{"compound": "Zn₃Au₂Pt", "space_group": "P4/mmm, #123", "method": "r2SCAN", "reflectivity at 450 nm [%]": 54, "reflectivity at 550 nm [%]": 62, "reflectivity at 633 nm [%]": 79, "reflectivity at 650 nm [%]": 81}
{"compound": "CuNiFe4O8", "space_group": "C2/m", "method": "r²SCAN+U", "m(Cu) [μB]": 0.67, "m(Ni) [μB]": 1.65}